rev-vdW-DF2 run on low-cristobalite SiO2(101) (single-silanol coverage: 4.9 nm⁻²), band of the symmetric C-H stretch of CH3 bonded to O (3 modes per cell) at the reacting site after the step O-H* + Si(nPr)(OMe)3 → O-Si(OMe)3* + C3H8, cell area 1.6 nm² (remark: such values missed their lab check in r2SCAN+rVV10; the product may have lower forms) finished: mean harmonic wavenumber weighted by IR intensity = 2936 1/cm